{"compound": "Fe2Co2Ni", "space_group": "C2/m", "method": "PBE", "heat of formation [eV/atom]": 0.01}
{"compound": "Ru₃Sb", "space_group": "Pm3̄m", "method": "MACE-MPA-0 (machine-learned potential)", "mean atomic volume [A^3/atom]": 15.4}